Calculated properties

Task: estimate the rev-vdW-DF2 result for the reaction MoO2Cl2* → MoO2Cl* + Cl* on Mo(111) (remark: this method puts whole depositions too far uphill).
Answer: reaction energy (each species adsorbed separately) -0.64 eV

Q: What does LAK on r2SCAN geometries give for an O atom (bonded to 1 In and 2 Ga at 1.85 to 2.14 Å) in amorphous In-Ga-O with In:Ga = 1:1 (quenched, defect-free, sample ID 4) (remark: such values missed their lab check; a learned potential made the glass)?
A: The quadrupole coupling C_Q of ¹⁷O is 5.78 MHz.

Task: estimate the HSE06 on r2SCAN geometries result for a Zn atom (bonded to 3 O at 1.87 to 1.96 Å) in low-density non-crystalline InGaZnO4 (mass density 5.24 g/cm³) (quenched, defect-free, sample ID 3) (remark: such values missed their lab check; a learned potential made the glass).
Answer: quadrupole coupling C_Q of ⁶⁷Zn 46.9 MHz

Task: estimate the DFT (LDA) result for germanium-doped Hf0.5Zr0.5O2, monoclinic P21/c polymorph, 6.25% cation-site doping (Hf15Zr15Ge2O64 SQS supercell, one configuration, matched to the polar phase's (001) plane at -3% biaxial strain, own lowest-energy orientation) (remark: not checked against measurements).
Answer: shortest edge of the pseudocubic cell 4.827 Å, middle edge of the pseudocubic cell 5.058 Å and longest edge of the pseudocubic cell 5.349 Å

Q: What does optB88-vdW//rev-vdW-DF2 give for the reaction ScCp2Cl(g) + 4 Al(CH3)3(g) → Al3Sc(s) + AlCl(g) + 22/5 CpH(g) + 49/5 H2(g) (remark: this method missed its lab check, putting depositions too far uphill)?
A: The electronic reaction energy is 9.78 eV, the reaction free energy with each gas at 1 bar (200 °C) is 3.61 eV, the reaction free energy with each gas at 1 bar (300 °C) is 2.65 eV and the reaction free energy with each gas at 1 bar (400 °C) is 1.69 eV.

Task: estimate the r2SCAN ΔSCF on r2SCAN+rVV10 geometries result for a surface O atom (bonded to 2 Al, and to Si of the adsorbate; accepting an H bond from O; 0.1 Å above the adsorbate-free surface's top heavy atom) beside the adsorbed product of the step O-H* + Si2H6 → O-SiH3* + SiH4 on hydroxyl-covered (0001) face of alpha-Al2O3 bearing 15.3 bridged OH groups per square nanometre (surface coverage 0.73 nm⁻²) (remark: its lab check passed, but had no case like this; the product may have lower forms).
Answer: core-level O 1s binding energy (from the vacuum level of the adsorbate-free surface, calibrated to one measured line) 535.36 eV, core-level O 1s binding-energy shift (relative to the substrate's own line) 1.12 eV, initial-state part of the O 1s shift (relative to the substrate's own line) 0.72 eV and final-state (screening) part of the O 1s shift (relative to the substrate's own line) 0.40 eV

Q: What does transition-state theory with Eckart tunneling on r2SCAN-D4//ωB97X-D3(BJ) give for the gas-phase oxidative addition MoCl4 + CH3OH → MoH(CH3O)Cl4 (remark: the same calculation in ωB97M-V missed its lab check on rates; needs a change of spin, so may be far slower; may be far slower at low pressure; a path in another spin may be far faster)?
A: The log10 of the rate constant in cm³ molecule⁻¹ s⁻¹ (100 °C, singlet path, high-pressure limit) is -36.6, the log10 of the rate constant in cm³ molecule⁻¹ s⁻¹ (200 °C, singlet path, high-pressure limit) is -31.9, the log10 of the rate constant in cm³ molecule⁻¹ s⁻¹ (300 °C, singlet path, high-pressure limit) is -28.8 and the log10 of the rate constant in cm³ molecule⁻¹ s⁻¹ (400 °C, singlet path, high-pressure limit) is -26.6.

Task: estimate the DFT-r2SCAN result for cubic W (Im-3m, no. 229) (hydrostatic tensile loading) (remark: not checked against measurements; in r2SCAN an instability sets in before the peak).
Answer: ideal hydrostatic tensile strength (first peak of the true stress) 54.1 GPa, engineering mean linear strain at the peak stress 16 % and ratio of the ideal strength to the triaxial modulus 3B 0.056

Task: estimate the HSE06 on r2SCAN geometries result for an O atom (bonded to 1 In and 2 Ga; 3.33 Å from the defect) at interstitial H (charge -1; as H on metal; nearest metals In at 1.8 Å, Ga at 2.7 Å, Ga at 2.7 Å, Zn at 2.8 Å and Zn at 2.9 Å) in In-Ga-Zn oxide (amorphous, 1:3:2 metal atomic ratio) (remark: such values missed their lab check; a learned potential made the glass; usually not the lowest form at this charge).
Answer: quadrupole coupling C_Q of ¹⁷O 4.92 MHz

Task: estimate the RPBE//rev-vdW-DF2 result for SiBr3N(CH3)2* decomposition to SiBr2N(CH3)2* + Br* on the Si termination of C49-TiSi2(021) in the a < c < b cell setting (remark: not checked against measurements).
Answer: reaction energy (each species adsorbed separately) -0.75 eV

Task: estimate the r2SCAN+rVV10 result for the band of the rock of CH3 bonded to N (mixed with the rock of CH3 bonded to C; the higher in wavenumber of 2 such; 3 modes per cell) at the reacting site after the step N-H* + Hf(NEtMe)4 → N-Hf(NEtMe)3* + HNEtMe on β-Si3N4(0001) with 6.0 NH2 and 6.0 NH per nm² (1.5 nm² cell) (remark: not checked against measurements; the product may have lower forms).
Answer: infrared intensity (per cell, field normal to the surface) 6.9 km/mol

Q: What does ωB97M-V//ωB97X-D3(BJ) give for the gas-phase dissociative electron attachment e⁻ + Ru(CO)3(OH2) → Ru(CO)2(OH2)⁻ + CO (remark: not checked against measurements)?
A: The thermochemical threshold energy at 0 K is 0.80 eV.

Q: What does HSE06+rVV10 on r2SCAN+rVV10 geometries give for one Fe atom on an ideal, vacancy-free InSe ML membrane (freestanding) (remark: the same calculation in r2SCAN+rVV10 missed its lab check)?
A: The binding energy (at its deepest site, against the free atom, positive if bound) is 1.69 eV.

Q: What does ωB97M-V/SMD//B3LYP-D4 give for the aqueous cleavage of the Ge-Sn bond of GeH3-SnH3 (a cluster model of GeSn) by HF (3 further explicit waters, etchant at 1 mol/L, direct path with no adduct) (remark: this method missed its lab check)?
A: The gas-phase electronic part of the Gibbs energy barrier at 25 °C is 121.0 kJ/mol, the continuum solvation part of the Gibbs energy barrier at 25 °C is -14.2 kJ/mol, the zero-point part of the Gibbs energy barrier at 25 °C is -7.7 kJ/mol, the thermal enthalpy part of the Gibbs energy barrier at 25 °C is 2.2 kJ/mol and the entropic (-TΔS) part of the Gibbs energy barrier at 25 °C is 42.1 kJ/mol.

Q: What does PBE0-D3(BJ)/SMD//B3LYP-D4 give for the Ge(GeH3)(OH)2-H + HO2⁻ reaction (aqueous Ge–H oxidation, Ge cluster model) (3 extra explicit H2O, [etchant] = 1 M, multistep oxidation pathway) (remark: this method missed its lab check; ωB97M-V's barriers for Ge and SiGe are far above those from measured etch rates)?
A: The Gibbs energy barrier at 25 °C (largest rise from the reactants or any minimum reached first) is 91.4 kJ/mol and the log10 of the Eyring rate per bond in s⁻¹ (25 °C, 1 mol/L of etchant) is -3.2.

Task: estimate the rev-vdW-DF2 result for COOH on the Si-terminated (111) surface of CoSi2.
Answer: shortest bond from adsorbate O to surface Si 1.80 Å, shortest bond from adsorbate C to surface Co 1.89 Å, shortest bond from adsorbate C to surface Si 2.37 Å, longest O-C bond length within the adsorbate 1.33 Å and O-H bond length within the adsorbate 0.98 Å

Q: What does rev-vdW-DF2//r2SCAN+rVV10 give for the reaction [CHO2]* + HfCp(NMe2)3 → NMe2* + [CHO2]Hf(C5H5)(NMe2)2* (HfCp(NMe2)3 = (cyclopentadienyl)tris(dimethylamido)hafnium) at a full inhibitor layer of HCOOH (bound by HCOOH → CHO2* + ½ H2; 7.6 per nm²), less one molecule per cell, on clean Ru(0001) (1.57 nm² of surface per supercell) (remark: not checked against measurements)?
A: The transition-state energy (relative to the separated reactants) is 1.63 eV, the activation barrier (from the adsorbed state) is 2.51 eV and the reaction energy (from the separated reactants to the adsorbed products) is -0.44 eV.

Q: What does r2SCAN ΔSCF give for an O monovacancy (V_O) in beta-Ga2O3 (C2/m, no. 12) (charge 0, on the O site with 3 Ga at 1.84 to 1.94 Å, atom: O with 3 Ga at 1.84 to 1.96 Å, 2.8 Å from the defect) (remark: such values missed their lab check)?
A: The core-level O 1s binding-energy shift (relative to the same site in the perfect crystal) is 0.17 eV, the core-level O 1s binding-energy shift (relative to the mean over O's sites in the perfect crystal) is -0.05 eV, the initial-state part of the O 1s shift (relative to the same site in the perfect crystal) is 0.27 eV and the final-state (screening) part of the O 1s shift (relative to the same site in the perfect crystal) is -0.10 eV.

Task: estimate the PBE0-D3(BJ)//ωB97X-D3(BJ) result for gas-phase negative ion formation via e⁻ + AlOF → AlO + F⁻ (remark: not checked against measurements).
Answer: thermochemical threshold energy at 0 K 2.45 eV

Q: What does DFT-PBEsol give for hexagonal Hg2Na (P6/mmm, no. 191) (r2SCAN lattice parameters and atomic positions) (remark: the lattice has imaginary phonons at 295 K in one or more functionals)?
A: The ballistic conductance per area (across the (0001) plane) is 0.685 ×10¹⁵ S/m², the ballistic conductance per area (across the (10-10) plane) is 0.519 ×10¹⁵ S/m², the ballistic conductance per area (across the (11-20) plane) is 0.517 ×10¹⁵ S/m² and the ballistic conductance per area (across the (10-11) plane) is 0.608 ×10¹⁵ S/m².

Q: What does RPBE + defect scattering theory give for a Ti atom occupying a Si lattice site (Ti_Si) in cubic Mo3Si (Pm-3n, no. 223) (remark: not checked against measurements)?
A: The residual resistivity in the dilute limit is 9.11 μΩ cm per at.%.

Q: What does ωB97X-D3(BJ) give for the transition state of the gas-phase oxidative addition RhCl(CO)2 + N2H4 → Rh(NH2)2Cl(CO)2 (singlet path) (remark: spin-contaminated)?
A: The magnitude of the imaginary frequency is 668 cm-1, the total Hirshfeld charge on the first reactant's atoms is -0.02 e and the magnitude of the net spin population on the first reactant's atoms is 0.42.

Task: estimate the RPBE ΔSCF on r2SCAN+rVV10 geometries result for a surface Ta atom (bonded to 5 N, and to P of the adsorbate; 0.6 Å below the adsorbate-free surface's top heavy atom) beside intact adsorbed PH3 on distorted cubic TaN(100) without adsorbates (surface coverage 0.65 nm⁻²) (remark: its lab check passed, but had no case like this; the thin slab distorts; the surface is metastable, as it has a lower form; the slab is probably too thin, so it may be 0.4 eV off).
Answer: core-level Ta 4f7/2 binding-energy shift (relative to the substrate's own line) -0.25 eV

Q: What does r2SCAN+rVV10 give for 3.12 cat.% La + 3.12 cat.% Y co-doped tetragonal ZrO2 (P42/nmc) with compensating O vacancies on 1.56% of O sites (σ = 0, single SQS configuration, Zr30LaYO63)?
A: The mean Born effective charge of La is 4.24 e, the mean Born effective charge of Zr is 5.42 e, the mean Born effective charge of Y is 4.02 e and the mean Born effective charge of O is -2.71 e.

Task: estimate the DFT-PBEsol result for anatase TiO2 with 2 Nd for Ti and 1 O vacancy in 16 formula units (lowest arrangement found, stress-free, space group P1) (remark: not checked against measurements; 4f levels left out).
Answer: calculated band gap 2.15 eV

Task: estimate the PBE0-D3(BJ)//ωB97X-D3(BJ) result for the reaction SO2F2(g) + e⁻ → SO2F⁻(g) + F(g) (remark: not checked against measurements).
Answer: thermochemical threshold energy at 0 K 0.70 eV

Task: estimate the DFT (LDA) result for B-doped wurtzite Al0.67Sc0.33N with B on 16.7% of cation sites (uniform switching path through layered-hexagonal, (0001) film, ε_biax = -3%, one quasirandom Al24Sc16B8N48 cell) (remark: the same calculation in r2SCAN+rVV10 missed its lab check; real films switch at far lower fields).
Answer: intrinsic coercive field from the path's steepest slope (forward) 30.9 MV/cm and intrinsic coercive field from the path's steepest slope (backward) 29.3 MV/cm

Q: What does ωB97M(2)//PBE0-D3(BJ) give for the gas-phase reaction SiI3OH → SiI2OH + I (remark: not checked against measurements)?
A: The reaction enthalpy at 298 K is 292.8 kJ/mol.

Q: What does DFT-r2SCAN give for a Si monovacancy (V_Si) in orthorhombic PdSi (Pnma, no. 62)?
A: The relaxation volume (192-site supercell) is -6.3 Å³ and the distance from the vacant site to the nearest Pd atom is 2.46 Å.

Task: estimate the DFT-r2SCAN result for migration of the H interstitial in orthorhombic MoN (Pnma, no. 62) (remark: not checked against measurements).
Answer: migration barrier for diffusion within the (100) plane (without zero-point energy) 0.57 eV and migration barrier for diffusion within the (100) plane (with zero-point energy) 0.60 eV

Q: What does rev-vdW-DF2 give for Mo(HCl)(NH)Cl4 adsorbed on Mo/N-terminated β-Mo2N(001)?
A: The net Bader charge on the adsorbate is -1.65 e, the work function change on adsorption (one adsorbate per 1.08 nm²) is 0.95 eV and the highest harmonic wavenumber of the adsorbate is 3163 cm-1.

Task: estimate the rev-vdW-DF2 on r2SCAN+rVV10 geometries result for one Ne atom in sp²-bonded amorphous BN (one amorphous cell, at its B9N9 ring bottleneck, nearest atom 2.17 Å from the center in the gas-free matrix, minimum penetrant–matrix distance Ne–N 2.36 Å) (remark: not checked against measurements; the glass is a bond-switching model).
Answer: barrier to permeation (highest point of the easiest path through the glass, relative to the free gas) 0.59 eV